- β-Si3N4(0001) with 6.0 NH2 and 6.0 NH per nm², band of the antisymmetric N-H stretch of weakly hydrogen-bonded NH2 bonded to Si (one mode per cell) at the reacting site before the step N-HfCl(NH2)2* + NH3 → N-Hf(NH2)3* + HCl (earlier: HfCl4 binds at N-H and loses Cl as HCl, then NH3 replaces the grafted group's Cl with NH2, releasing HCl (twice)), 1.5 nm² cell: r2SCAN+rVV10 (remark: such values missed their lab check in r2SCAN+rVV10; rough for a hydrogen-bonded group) anharmonic wavenumber (Morse estimate) 3433 cm-1